Ba$_{2}$Ag$_{3}$In (Cm, no. 8), (001) slab by RPBE (remark: relaxed again to a volume 10% larger than its try's) => RPBE adsorption energy of S -1.837 eV